| Crystal | Space group | Case | Method | Remark | Result |
|---|---|---|---|---|---|
| reaction Al(CH3CH(CH2)CH3)(Me-amd)* → Al(CH3CH(CH2)CH3)* + Me-amd* on Al-terminated θ-CuAl2(001) | - | Me-amd: N,N'-dimethylacetamidinate | r2SCAN+rVV10//rev-vdW-DF2 | this method puts whole depositions too far uphill | ΔE of reaction with adsorbates at infinite separation 0.37 eV |
| amorphous Si3N4 surface with 4.3 NH2 nm⁻² and 4.3 NH nm⁻² | - | reaction N-H* + MoOF4 → N-MoOF3* + HF at a full inhibitor layer of acetic acid (bound by AcOH + NH2* → C2H3O2* + NH3; 4.3 per nm²), less one molecule per cell,, 1.16 nm² cell, gas at 10 Pa | transition-state theory on rev-vdW-DF2//r2SCAN+rVV10 | not checked against measurements; its edge-sharing tetrahedra may be unusually reactive; one patch of a glass that a learned potential made; the slab has a lower form; with estimated vibrations | Arrhenius activation energy of the reaction from the adsorbed state at 400 °C 1.15 eV; log10[k(400 °C)/s⁻¹] for the adsorbed precursor state reacting 4.6; log10 of the rate constant of the reverse reaction in s⁻¹ at 400 °C 7.0; Arrhenius activation energy of the gaseous product's desorption step, 400 °C 0.41 eV; log10 of the rate coefficient for desorption of the gaseous product in s⁻¹ at 400 °C 11.1; log10 of the reactive sticking coefficient at 400 °C -4.7 |
| wurtzite AlN with 16.7% Mg and 16.7% Ti on the cation sublattice | - | (0001) film at -2% biaxial strain, one quasi-random Al32Mg8Ti8N48 cell | DFT (r2SCAN) | not checked against measurements | a-axis lattice constant 3.126 Å; c 5.100 Å |
| pair of neutral Cl and Ni atoms in vacuum | - | lowest electronic state found, relative to the separate atoms | scalar-relativistic PBE0 | not checked against measurements | interatomic potential energy U(r) at r = 1.1 Å 35.21 eV; interatomic potential energy U(r) at r = 1.2 Å 21.17 eV; interatomic potential energy U(r) at r = 1.3 Å 11.94 eV; interatomic potential energy U(r) at r = 1.4 Å 5.859 eV; interatomic potential energy U(r) at r = 1.5 Å 1.896 eV; interatomic potential energy U(r) at r = 1.6 Å -0.629 eV |
| an isolated pair of neutral Ti and Se atoms | - | lowest electronic state found, head-on collision, by centre-of-mass energy | scalar-relativistic LDA | not checked against measurements | minimum interatomic separation R_min in a collision at 1 eV 1.639 Å; minimum interatomic separation R_min in a collision at 3 eV 1.589 Å; minimum interatomic separation R_min in a collision at 10 eV 1.467 Å; minimum interatomic separation R_min in a collision at 30 eV 1.278 Å; minimum interatomic separation R_min in a collision at 100 eV 1.019 Å; minimum interatomic separation R_min in a collision at 300 eV 0.778 Å |
| clean Pt(111) | - | one impact of a neutral 14.3 eV Xe atom, incident at 45° from the normal, on a line that passes 1.69 Å from Pt at the top and 0.41 Å from Pt at the top, slab at 0 K, at the moment of the greatest force on the projectile | DFT (r2SCAN) | not checked against measurements; one trajectory, not a mean | PE vs. resting slab + distant projectile 3.75 eV |
| amorphous SiO2 surface bearing 4.1 OH groups per nm² | - | reaction O-H* + Ru(tmm)(CO)3 → O-Ru(CO)3(tmm·H)* (Ru(tmm)(CO)3 = tricarbonyl(trimethylenemethane)ruthenium) at a full inhibitor layer of acetic acid (bound by AcOH + OH* → C2H3O2* + H2O; 3.4 per nm²), 1.45 nm² cell, gas at 10 Pa | transition-state theory on r2SCAN+rVV10 | not checked against measurements; an unconfirmed saddle; one patch of a glass that a learned potential made; the slab has a lower form; with estimated vibrations | log10(ν / s⁻¹) of the reaction out of the adsorbed state at 250 °C 11.9; log10[k(250 °C)/s⁻¹] for the adsorbed precursor state reacting -4.9 |
| non-crystalline In–Ga–Zn oxide with [In]:[Ga]:[Zn] = 2:1:1 | - | In atom (bonded to 5 O and 1 H; to 6 O without the defect; 2.26 Å from the defect) at an O vacancy holding two H (charge +2; as one H on metal and a hydroxyl; the missing O was bonded to 4 In; nearest metals In at 2.0 Å, In at 2.3 Å, In at 2.4 Å, In at 2.7 Å and In at 3.6 Å) | LAK on r2SCAN geometries | such values missed their lab check, which had only other elements; a learned potential made the glass | C_Q (e²qQ/h) of ¹¹⁵In 301 MHz |
| amorphous InGaZnO4 | - | O atom (neighbours Ga at 1.81 Å (which has 4 O), Ga at 1.86 Å (4 O), In at 2.23 Å (6 O); 2.62 Å from the defect) at an O vacancy (charge +2; the missing O was bonded to 1 In, 1 Ga and 2 Zn; nearest metals Zn at 1.9 Å, Ga at 2.1 Å, Zn at 2.5 Å, In at 3.0 Å and Ga at 3.1 Å) | HSE06 ΔSCF on r2SCAN geometries | not checked against measurements; a learned potential made the glass; without the cell's charged background, about 0.2 eV higher per unit of positive charge | O 1s core-level binding energy shift relative to the O average in the defect-free film 0.59 eV |
| free-standing HfO2 slab (parent phase: monoclinic P21/c, orientation: (110), cation layers: 16) | - | bare | r2SCAN+rVV10 | not checked against measurements | ⟨d_bond⟩ in cation layer 7 from the surface (both faces averaged) 2.125 Å; ⟨d_bond⟩ in cation layer 8 from the surface (both faces averaged) 2.125 Å |
| bare Ru(0001) | - | reaction [C2H3O2]* + MoCl5 → Cl* + [C2H3O2]MoCl4* at a full inhibitor layer of acetic acid (bound by AcOH → C2H3O2* + ½ H2; 7.6 per nm²), less one molecule per cell,, 1.57 nm² cell, gas at 10 Pa | transition-state theory on rev-vdW-DF2//r2SCAN+rVV10 | not checked against measurements; from a constrained structure, not a true saddle; the adsorbed precursor is ionized, so this holds only at about one per cell; the top may be a constrained point on the way into the layer; with estimated vibrations | Arrhenius activation energy of the reaction from the adsorbed state at 400 °C 1.00 eV; log10[k(400 °C)/s⁻¹] for the adsorbed precursor state reacting 4.5; log10 of the forward rate per site in s⁻¹ at 400 °C, ignoring the reverse reaction 1.8 |
| wurtzite gallium(III) nitride | P63mc, No. 186 | nearest-neighbor V_Ga–V_N pair, charge +1, spin 1/2, about C1 symmetry, nucleus: N with 3 Ga at 1.92 to 1.93 Å, with the most spin | r2SCAN on HSE06 geometries | - | ¹⁴N nuclear quadrupole coupling constant 3.60 MHz; spin density integrated over the atom's Voronoi cell 0.778 electrons |
| Co(tmeda)(CH3)Cl adsorbed on Al/Co-terminated CoAl(110) | - | tmeda: tetramethylethylenediamine | RPBE//rev-vdW-DF2 | the same calculation in rev-vdW-DF2 missed its lab check; some starts fell apart, so it may be short-lived | ΔE_form, energy zero set by solid Co and CH4, NH3, HCl and H2 gases 8.46 eV |
| iridium (Ir) | Fm-3m, No. 225 | open step edge parallel to [11-2] between (111) terraces, unreconstructed, one layer high, from the vicinal (132) surface with terraces 5.4 Å wide | DFT (PBEsol) | the same calculation in r2SCAN+rVV10 missed its lab check | formation energy per step-edge period 1482 meV; step energy per unit length 315.4 meV/Å |
| gas-phase dissociation Mo(MeCp)(NO) → Mo(NO) + MeCp | - | - | ωB97M-V//ωB97X-D3(BJ) | not checked against measurements; a ground state's spin is unsure; spin-contaminated | bond cleavage energy at 0 K 3.59 eV |
| H loss from CH2NH2* to give CH2NH* and H* on the Si-terminated (210) facet of TiSi (axis convention b < c < a) | - | - | r2SCAN+rVV10//rev-vdW-DF2 | not checked against measurements | ΔE of reaction with adsorbates at infinite separation 0.06 eV |